Formula, Symmetry, Case, measured, Functional, Remark, Result
Na2YAgI5Br, P1, -, -, PBEsol, -, mean electronic relative permittivity 3.986; long-wavelength refractive index (mean over directions) 1.996
ordered Mg0.5Hg0.25Zn0.25Te0.25S0.75, Cm, -, -, r2SCAN, -, mean electronic relative permittivity 5.698; long-wavelength refractive index (mean over directions) 2.387
NaLiBaSnO4, I-4, -, -, r2SCAN, -, mean electronic relative permittivity 3.367; long-wavelength refractive index (mean over directions) 1.835; birefringence (extraordinary less ordinary index) 0.021
CaAlAsO, P63mc, -, -, LDA, -, mean electronic relative permittivity 6.723; long-wavelength refractive index (mean over directions) 2.593; birefringence (extraordinary less ordinary index) -0.479
PbGe2Te3, Cm, biaxially strained by +2% in the (001) plane, -, PBEsol, doubtful, mean electronic relative permittivity 37.87; long-wavelength refractive index (mean over directions) 6.154
In4Al2As3P3, P3m1, -, -, PBEsol, doubtful, mean electronic relative permittivity 10.96; mean lattice thermal conductivity at 300 K 18.89 W/(m K); lattice thermal conductivity across the c axis at 300 K 21.89 W/(m K); lattice thermal conductivity along the c axis at 300 K 12.90 W/(m K); mean lattice thermal conductivity at 300 K with a single isotope of each element 18.93 W/(m K); long-wavelength refractive index (mean over directions) 3.311
SiCN2, Pmn2_1, biaxially strained by +1% in the (001) plane, -, PBEsol+D3(BJ), -, mean electronic relative permittivity 5.579; long-wavelength refractive index (mean over directions) 2.362
Ag3AuSe2, R-3c, in the unit cell of Na3AuSe2, -, PBEsol, doubtful, mean electronic relative permittivity 11.03; long-wavelength refractive index (mean over directions) 3.321
zinc aluminum selenide, P-42m, [110] axis strained uniaxially by +0.75%, -, EV93, -, mean electronic relative permittivity 5.738; long-wavelength refractive index (mean over directions) 2.395
calcium trisulfide, Aea2, -, -, PBEsol, doubtful, mean electronic relative permittivity 6.901; long-wavelength refractive index (mean over directions) 2.627
Th4N4ClF3, Cm, -, -, r2SCAN, -, mean electronic relative permittivity 4.541; long-wavelength refractive index (mean over directions) 2.131
RbNaTeCl6, P312, -, -, AK13, -, mean electronic relative permittivity 2.511; long-wavelength refractive index (mean over directions) 1.585; birefringence (extraordinary less ordinary index) -0.045
SrAgO2, C2/m, -, -, r2SCAN, doubtful, mean electronic relative permittivity 9.105; long-wavelength refractive index (mean over directions) 3.017
Ca2AuO2Br, R-3m, biaxially strained by -4.5% in the (0001) plane, -, r²SCAN+D3(BJ), -, mean electronic relative permittivity 4.237; long-wavelength refractive index (mean over directions) 2.058; birefringence (extraordinary less ordinary index) -0.077
CsTlInNbTe4, I222, -, -, r2SCAN, -, mean electronic relative permittivity 7.864; long-wavelength refractive index (mean over directions) 2.804
LiCdInSe3, Cm, biaxially strained by -1.2% in the (001) plane, -, r²SCAN+D4, -, mean electronic relative permittivity 5.724; long-wavelength refractive index (mean over directions) 2.392
sellaite (magnesium fluoride), -, -, "electronic permittivity = 1.9 (rutile), refractive index = 1.38 (approximate), size of the birefringence = 0.012 (single crystal, green light, optically positive)", r²SCAN+D4, -, mean electronic relative permittivity 1.953; long-wavelength refractive index (mean over directions) 1.397; birefringence (extraordinary less ordinary index) 0.013
CsYHgBr6, P312, at 2 GPa, -, r2SCAN, -, mean electronic relative permittivity 3.442; long-wavelength refractive index (mean over directions) 1.855; birefringence (extraordinary less ordinary index) -0.100
aluminum monoxide, Imm2, -, -, PBEsol, -, mean electronic relative permittivity 4.447; long-wavelength refractive index (mean over directions) 2.109
Cs3SeO4H, P-43m, -, -, r2SCAN, -, mean electronic relative permittivity 2.573; long-wavelength refractive index (mean over directions) 1.604; birefringence (extraordinary less ordinary index) 0.000
magnesium orthostannate, Pbam, -, -, PBEsol, -, mean electronic relative permittivity 3.652; long-wavelength refractive index (mean over directions) 1.911
K2ThCu2S4, C2/m, -, -, r2SCAN, doubtful, mean electronic relative permittivity 5.331; long-wavelength refractive index (mean over directions) 2.309
ordered ZnSn0.5Si0.5Sb0.5P1.5, P1, -, -, PBEsol, doubtful, mean electronic relative permittivity 13.79; long-wavelength refractive index (mean over directions) 3.713
ordered Na0.5Li0.5SnBr3, R3, -, -, LDA, doubtful, mean electronic relative permittivity 4.192; long-wavelength refractive index (mean over directions) 2.047; birefringence (extraordinary less ordinary index) -0.015
InGaAl2P4, I-4, -, -, BLYP, -, mean electronic relative permittivity 9.523; long-wavelength refractive index (mean over directions) 3.086
CsRbK2BeAs2, R3m, -, -, PBEsol, doubtful, mean electronic relative permittivity 4.889; long-wavelength refractive index (mean over directions) 2.211
TiP2O6F2, P-3, -, -, r2SCAN, -, mean electronic relative permittivity 3.008; long-wavelength refractive index (mean over directions) 1.734; birefringence (extraordinary less ordinary index) -0.239
aluminum sulfide, Cc, -, -, PBEsol, -, mean electronic relative permittivity 5.134; long-wavelength refractive index (mean over directions) 2.266
KCP, Cc, -, -, PBEsol, -, mean electronic relative permittivity 2.856; long-wavelength refractive index (mean over directions) 1.690
NaGeAs, R3m, -, -, PBEsol, doubtful, mean electronic relative permittivity 12.70; long-wavelength refractive index (mean over directions) 3.564
ordered MgSiP0.5As1.5, C2, -, -, PBEsol, doubtful, mean electronic relative permittivity 9.923; long-wavelength refractive index (mean over directions) 3.150
SnPbAuBr7, P1, -, -, r2SCAN, doubtful, mean electronic relative permittivity 5.275; long-wavelength refractive index (mean over directions) 2.297